Computed values

We ran HSE on monoclinic Cu3TlSe2 (space group C2/m, monoclinic) (biaxially strained by -1.5% in the (001) plane) and found that its calculated electronic band gap is 0.83 eV. We ran GGA-PBEsol on monoclinic Rh4TiHf3Si4 (space group Pm, monoclinic) and found that its average DOS within approximately ±0.4 eV of the Fermi level is 0.642 states/eV per atom. When orthorhombic Sb2O5 (space group Pbam, orthorhombic) is calculated with WC, the average DOS within approximately ±0.4 eV of the Fermi level is 0.105 states/eV per atom. We ran r²SCAN on Ba2SrSn2O7 (space group I4/mmm) (at 15 GPa) and found that its average volume per atom is 13.8 A^3/atom. We ran r²SCAN on orthorhombic NiV5Nb6 (space group Immm, orthorhombic) and found that its average DOS within approximately ±0.4 eV of the Fermi level is 1.207 states/eV per atom, its Hill shear modulus is 30.99 GPa, its modulus of elasticity (Hill average) is 87.98 GPa, its Voigt-Reuss-Hill Poisson ratio ν_VRH is 0.420, its aggregate compressional wave velocity VP is 5.358 km/s and its transverse sound velocity vt of the polycrystalline aggregate is 1.993 km/s. When monoclinic C2H6Zn (space group P21/c, monoclinic) (at a pressure of 0.5 GPa) is calculated with DD-RSH-CAM, the calculated electronic band gap is 7.07 eV. When monoclinic GaAgSeSO8 (space group C2/m, monoclinic) (ordering with C2/m symmetry, 100% of pairs unlike) is calculated with DFT-LDA (remark: doubtful: it includes the strain energy of another functional's geometry), the relative energy E_rel (reference: Cm ordering) is -1.572 meV per atom. We ran rev-vdW-DF2 on trigonal Mo3WSe3Te5 (space group P3m1, trigonal) and found that its lattice constant a is 3.448 angstrom, its unit-cell edge length c is 27.38 angstrom, its density is 7.935 g/cm³, its avg. NN distance rNN is 2.643 angstrom, its distance from tungsten to the closest atom in its first coordination shell is 2.723 angstrom and its longest W bond length in the first coordination shell is 2.724 angstrom.